Simulation summary

Formula, Functional, Remark, Ea relative to separately adsorbed reactants [eV]
reaction RuCp2* + O* → Ru(cyclo[CCHCHCHCH])(Cp)* + OH* on Ru(10-11), rev-vdW-DF2, this method missed its lab check, 1.05